Computed values

According to HSE06, Mo at an interstitial site in tungstenite (tungsten disulfide) in No. 194 has a Mo–S nearest-neighbour bond length for charge +2 of 2.47 angstrom, a Mo–S nearest-neighbour bond length for charge 0 of 2.27 angstrom and a Mo–S nearest-neighbour bond length for charge -1 of 2.23 angstrom.